{"formula": "beta-Si₃N₄", "case": "iron interstitial defect, charge -2, spin 1, about Cs symmetry, nucleus: N with 3 Si at 1.70 to 1.89 Å and 1 Fe at 2.37 Å, 2.37 Å from the atom with the most spin, mean of 2 alike", "xc": "HSE06", "smallest-magnitude principal value of the ¹⁴N hyperfine tensor [MHz]": -0.32, "¹⁴N A-tensor eigenvalue of intermediate magnitude [MHz]": 0.45, "largest-magnitude principal component of the nitrogen-14 hyperfine interaction [MHz]": 4.21, "core spin-polarisation contribution to the ¹⁴N Fermi contact term [MHz]": -0.37}